* La2IrPt (space group P-3m1): r2SCAN principal component of the electric field gradient at the iridium site -40.1 ×10²¹ V/m², asymmetry parameter of the electric field gradient at Ir 0.00
* Zr-Co-Al compound ZrCo₆Al₅ (space group Cmmm): r2SCAN+SOC anisotropy constant K 0.030 MJ/m³, magnetocrystalline energy 0.0046 meV per magnetic atom
* barium germanide Ba₃Ge₂ (space group P4/mbm): r2SCAN unscreened plasma frequency 2.14 eV, r.m.s. Fermi speed 3.02 ×10⁵ m/s, product of resistivity and mean free path 34.7 ×10⁻¹⁶ Ω m², ωp,min 1.52 eV, Drude plasma energy (maximum over directions) 2.39 eV, ρλ product along the best axis 29.0 ×10⁻¹⁶ Ω m²
* rhombohedral AlLaO₃, Hᵢ–Si_Al: HSE06 (remark: Si_Al–H_i(+2) is lower with its parts further apart) pairing energy (EF at the VBM, > 0 is attractive) -0.25 eV, pairing energy (EF at midgap, > 0 is attractive) -0.25 eV
* I4₁md NbP (001) on P3₁21 Te (101̄0): r2SCAN+rVV10 interface dipole 0.02 eV
* Ni-Rh-Zn-Al compound NiRh₄ZnAl₂ (space group P4/mmm): r2SCAN+SOC Rh orbital moment for magnetization along the c axis 0.017 μB, orbital moment per Rh atom (M ∥ a) 0.015 μB
* zinc iron iridium oxide Zn₂FeIrO₆ (space group P2₁/c): r2SCAN+U principal component of the electric field gradient at the iridium site -14.8 ×10²¹ V/m², asymmetry parameter of the electric field gradient at Ir 0.95, Ir NQCC (absolute value) 292 MHz, Ir NQR frequency ν_NQR (highest line) 166 MHz
* Mg-Au-Zn compound MgAuZn₃ (space group P2₁/m): r2SCAN principal component of the electric field gradient at the gold site -18.5 ×10²¹ V/m², asymmetry parameter of the electric field gradient at Au 0.25
* SrLaMgTaO6 (space group Pc), Li on Mg's site, in the growth that favours it most: r2SCAN with HSE06 band edges (remark: further charges may be stable) formation energy (EF = Eg/2) -0.33 eV
* cobalt nitride CoN (space group F4̄3m): r2SCAN root-mean-square displacement of Co along one axis at 0 K 0.042 Å, root-mean-square displacement of N along one axis at 0 K 0.055 Å
* monazite-type BiPO₄, Oᵢ defect: r2SCAN with HSE06 band edges (+2/+1) charge transition level above the VBM 1.07 eV, (+2/+1) charge transition level below the CBM 4.25 eV, (+1/0) charge transition level above the VBM 1.08 eV, (+1/0) charge transition level below the CBM 4.24 eV
* copper gold bromide Cu₂AuBr₈ (space group C2/m): r2SCAN+U+rVV10 principal component of the electric field gradient at the gold site -6.17 ×10²¹ V/m², asymmetry parameter of the electric field gradient at Au 0.03